Q: What does DFT-PBEsol give for rhombohedral Al<sub>2</sub>B<sub>3</sub>NP<sub>4</sub> (R3m)?
A: The density of electronic states g(E) within roughly 0.2 eV on either side of the Fermi level is 0.154 states/eV per atom.

Task: estimate the DFT-HSE06 result for VTa2W3 (P4/mmm) (on the lattice of TiTa2W3).
Answer: density of electronic states g(E) within roughly 0.2 eV on either side of the Fermi level 0.675 states/eV per atom

Task: estimate the DFT-r2SCAN result for orthorhombic AlAsGaN (P222<sub>1</sub>) (remark: doubtful: the average over energy may be far from the value at the Fermi level itself, and can even change the other way).
Answer: density of electronic states g(E) within roughly 0.2 eV on either side of the Fermi level 0.146 states/eV per atom

Q: What does DFT-r2SCAN give for AgCu2AsSe4 (I-42m)?
A: The density of electronic states g(E) within roughly 0.2 eV on either side of the Fermi level is 0.086 states/eV per atom.

Task: estimate the DFT (LDA) result for tetragonal Rh<sub>2</sub>Ta<sub>5</sub> (I4/mmm).
Answer: density of electronic states g(E) within roughly 0.2 eV on either side of the Fermi level 0.979 states/eV per atom

Q: What does HSE12s give for Fe2Si (P-3m1) (+0.75% shear strain between [0001] and [11-20])?
A: The density of electronic states g(E) within roughly 0.2 eV on either side of the Fermi level is 0.304 states/eV per atom, the spin polarisation near the Fermi level is -21.35 %, the maximum spin magnetic moment on a single atom is 3.295 μB, the strain energy is -26.15 meV per atom and the shearing stress (τ) is 0.071 GPa.

Task: estimate the M06-SX result for Au3In (Pm-3m) (on the lattice of Pd3In).
Answer: density of electronic states g(E) within roughly 0.2 eV on either side of the Fermi level 0.214 states/eV per atom and average v<sub>F</sub> 16.82 10⁵ m/s

Q: What does DFT-r2SCAN give for tetragonal Cu<sub>4</sub>Zn<sub>5</sub> (I4/mmm)?
A: The density of electronic states g(E) within roughly 0.2 eV on either side of the Fermi level is 0.204 states/eV per atom.